Simulation summary

Task: estimate the r2SCAN+U result for Fe3TiSn2(PO4)6 [R3, No. 146].
Answer: calculated least direct gap 0.61 eV and calculated band gap with spin-orbit coupling 0.61 eV

Task: estimate the HSE06 hybrid DFT result for high-temperature yttrium borohydride.
Answer: calculated least direct gap 5.89 eV and calculated band gap with spin-orbit coupling 5.87 eV